Computed values

[optB88-vdW//rev-vdW-DF2] CH3CH2I on the (110) surface of molybdenum (remark: the same calculation in rev-vdW-DF2 missed its lab check on binding energies): harmonic free energy of adsorption at 10 Pa (200 °C) = -0.21 eV, harmonic free energy of adsorption at 10 Pa (300 °C) = 0.03 eV, harmonic free energy of adsorption at 10 Pa (400 °C) = 0.27 eV